Compound  Space group  System  Theory  Remark  Result
VWMoGe6  Fmm2  (100) surface, 7.0 Å film  MS0  -  density of states within about 0.2 eV of the Fermi level 0.586 states/eV per atom; spin polarisation near the Fermi level -13.39 %; largest spin moment on one atom 2.097 μB
Mn₃Fe₄(110) surface  C2/m  film thickness 3.8 Å  PBEsol  doubtful  density of states within about 0.2 eV of the Fermi level 1.289 states/eV per atom; spin polarisation near the Fermi level 0.37 %; largest spin moment on one atom 2.195 μB
La₃PSe₂(001) surface  Immm  film thickness 12.8 Å  HSE06  -  density of states within about 0.2 eV of the Fermi level 0.389 states/eV per atom
Co3PdNi6  P21/m  (010) surface, 5.2 Å film  HISS  -  density of states within about 0.2 eV of the Fermi level 0.164 states/eV per atom; spin polarisation near the Fermi level 25.23 %; largest spin moment on one atom 2.516 μB
SrNiCu₂Ga₄(101̄0) surface  R3̄m  film thickness 5.9 Å  AM05  -  density of states within about 0.2 eV of the Fermi level 0.411 states/eV per atom
Rh₃In(100) surface  Pmmn  film thickness 4.5 Å  PBEsol  -  density of states within about 0.2 eV of the Fermi level 1.159 states/eV per atom
Ca₄RhAu₃  R3̄m  -  r2SCAN+D3(BJ)+SOC  -  density of states within about 0.2 eV of the Fermi level 0.503 states/eV per atom
TiMo₈(110) surface  I4/mmm  film thickness 13.3 Å  HISS  doubtful  density of states within about 0.2 eV of the Fermi level 0.470 states/eV per atom
gallium-III(110) surface  -  film thickness 10.0 Å  PBEsol  doubtful  density of states within about 0.2 eV of the Fermi level 0.541 states/eV per atom
cobalt distannide (CoSn₂)  -  film with its surfaces parallel to the (100) planes, slab thickness of about 13 Å  HSE12s  -  density of states within about 0.2 eV of the Fermi level 0.453 states/eV per atom
CaAuBi₂  P4/nmm  -  HISS  -  density of states within about 0.2 eV of the Fermi level 0.416 states/eV per atom
CoAg₃Cu₂  C2/m  -  OFR2  -  density of states within about 0.2 eV of the Fermi level 0.530 states/eV per atom; spin polarisation near the Fermi level -48.22 %; largest spin moment on one atom 1.673 μB